Crystal  Symmetry  Functional  Remark  Incompressibility [GPa]
EuGe2-type calcium disilicide  -  DFT-PBEsol  -  63
Ga3AlN3Sb  Amm2  DFT-PBEsol  -  106
Mg6NPAs2  Fm-3m  SevenNet-l3i5 (machine-learned potential)  -  57
LaCo$_{2}$Ag  P4/mmm  DFT-PBEsol  -  106
Co$_{2}$In$_{3}$  P$\bar{3}$m1  PET-OMat-S (machine-learned potential)  -  97
SiWCN  P3m1  PET-OMat-S (machine-learned potential)  -  239
Ti4C2SiSn  P-6m2  PET-OMAD-S (machine-learned potential)  -  148
KNaIn$_{2}$I$_{4}$  P2/m  PET-OMAD-S (machine-learned potential)  -  15
Be$_{2}$Si$_{2}$Bi$_{3}$Sb  C2  PET-OMAD-S (machine-learned potential)  -  51
Sc$_{2}$Zr$_{2}$FeRuCo$_{2}$  I4mm  DFT-PBEsol  -  154
LiScSeTe  R3m  DFT-PBEsol  -  44
TaW$_{2}$Mo$_{2}$  I4/mmm  MACE-MPA-0 (machine-learned potential)  -  330
BaLaCuO4  I4mm  DFT-HSE06  doubtful: it relaxed to a cell whose proportions differ from the given one's by over 8%  111
SrAuSn$_{2}$Si  I4mm  rev-vdW-DF2  -  58
MgCuAl$_{4}$  C2/m  EAM (force field)  -  101
Mg$_{4}$HfGe$_{3}$O$_{12}$  P$\bar{1}$  MACE-MPA-0 (machine-learned potential)  -  180